Compound, Symmetry, System, Theory, Remark, "Lowest resonant phonon-scattering frequency (sharp or broad, from the scattering phase shifts) [THz]"
monoclinic gallium sesquioxide, -, "substitutional Zn impurity at the Ga site (Zn_Ga), tetrahedrally coordinated Ga site, charge state -1", HSE06 (partly with r2SCAN force constants) + T-matrix, not checked against measurements; the defect's scattering is probably a little low; a charged defect's resonance can depend on the cell's size, 6.1
3C-carborundum, -, "substitutional Y impurity at the Si site (Y_Si), in the q = -1 charge state", r2SCAN + T-matrix, not checked against measurements; the defect's scattering is probably a little low; a charged defect's resonance can depend on the cell's size, 4.2
cubic diamond (carbon), -, "substitutional Hf impurity (Hf_C), electrically neutral", HSE06 (partly with r2SCAN force constants) + T-matrix, "not checked against measurements; from a small supercell, whose images affect the defect strongly", 3.8
BN (boron nitride), No. 216, "V_B, in the q = -3 charge state", r2SCAN + T-matrix, not checked against measurements; the defect's scattering is probably a little low; a charged defect's resonance can depend on the cell's size; a lower structure may have been missed; this charge state may not be the stable one, 19